We ran DD-RSH-CAM on Be at the Zn position in tetragonal Zn2SnO4 (P4122) (substitutional site 4a, coordination number 6 with O ligands, mean bond length at the site 2.13 Å) and found that its d_NN(Be–O) at q = +2 is 1.61 angstrom, its Be displacement from the ideal lattice site, charge state +2 is 0.63 angstrom, its d_NN(Be–O) at q = +1 is 1.56 angstrom, its Be displacement from the ideal lattice site, charge state +1 is 0.86 angstrom, its d_NN(Be–O) at q = 0 is 1.56 angstrom and its Be displacement from the ideal lattice site, charge state 0 is 0.78 angstrom.

When Be at the Si position in tetragonal ZrSiO4 (I41/amd) is calculated with HSE06, the d_NN(Be–O) at q = +2 is 1.44 angstrom, the Be displacement from the ideal lattice site, charge state +2 is 0.43 angstrom, the d_NN(Be–O) at q = +1 is 1.47 angstrom, the Be displacement from the ideal lattice site, charge state +1 is 0.44 angstrom, the d_NN(Be–O) at q = 0 is 1.58 angstrom and the Be displacement from the ideal lattice site, charge state 0 is 0.19 angstrom.